DFT results

Formula	Case	Functional	Remark	0 K thermochemical threshold energy [eV]
the gas-phase dissociative ionization e⁻ + SbH2(iPr) → SbH(iPr)⁺ (rearranged) + H + 2 e⁻	-	r²SCAN-D4//ωB97X-D3(BJ)	not checked against measurements	10.37
gas-phase DEA reaction RuOBr2 + e⁻ → RuOBr + Br⁻	-	r²SCAN-D4//ωB97X-D3(BJ)	not checked against measurements; a ground state's spin is unsure	-0.19
fragmentation of an isolated W(CO)4(N2) molecule into W(CO)4⁻ and N2 upon electron attachment	-	r²SCAN-D4//ωB97X-D3(BJ)	not checked against measurements	-0.98
gas-phase DEA reaction MoOS + e⁻ → MoO + S⁻	-	ωB97M-V//ωB97X-D3(BJ)	not checked against measurements	2.52
gas-phase ion-pair formation e⁻ + Hf(NMe2)2 → Hf(NMe2)⁺ + NMe2⁻ + e⁻	-	ωB97M-V//ωB97X-D3(BJ)	not checked against measurements	9.32
gas-phase dissociative ionization e⁻ + GeHMe3 → GeMe3⁺ + H + 2 e⁻	-	ωB97M-V//ωB97X-D3(BJ)	not checked against measurements	9.85
dissociative ionization of gas-phase PBr3 by electron impact to give PBr2⁺ + Br + 2e⁻	-	CCSD(T)//ωB97X-D3(BJ)	not checked against measurements	10.92
dissociative attachment of a free electron to MnO3 (gas phase, products MnO2⁻ and O)	-	PBE0-D3(BJ)//ωB97X-D3(BJ)	not checked against measurements; the double hybrid and the other functionals disagree	1.06
dissociative electron attachment to gas-phase CHF2CF2 forming CF2⁻ and CHF2	parent molecule: 1,1,2,2-tetrafluoroethyl radical	CCSD(T)//ωB97X-D3(BJ)	not checked against measurements	2.13
gas-phase reaction e + Al(CF3) → CF3⁺ + Al + 2e	-	CCSD(T)//ωB97X-D3(BJ)	not checked against measurements	12.13
reaction WO2Br2(g) + e⁻ → WOBr2⁺(g) + O⁻(g) + e⁻	-	CCSD(T)//ωB97X-D3(BJ)	not checked against measurements; some of this molecule's thresholds have a large triples correction	14.15
gas-phase dissociative electron attachment e⁻ + SiMe2(vinyl) → SiMe2⁻ + C2H3	-	B2GP-PLYP-D3(BJ)//ωB97X-D3(BJ)	not checked against measurements	2.75
gas-phase dissociative ionization e⁻ + Ru(allyl)(CO)3 → Ru(allyl)(CO)2⁺ + CO + 2 e⁻	-	B2GP-PLYP-D3(BJ)//ωB97X-D3(BJ)	not checked against measurements	8.57
the gas-phase ion-pair formation e⁻ + BMe(OH) → BMe⁺ + OH⁻ + e⁻	-	r²SCAN-D4//ωB97X-D3(BJ)	not checked against measurements	12.21
the gas-phase dissociative electron attachment e⁻ + SnF2(NH2) → SnF2⁻ + NH2	-	CCSD(T)//ωB97X-D3(BJ)	not checked against measurements	-0.05
gas-phase DEA reaction GeH3(CF3) + e⁻ → GeH2(CF3) + H⁻	-	B2GP-PLYP-D3(BJ)//ωB97X-D3(BJ)	not checked against measurements	3.06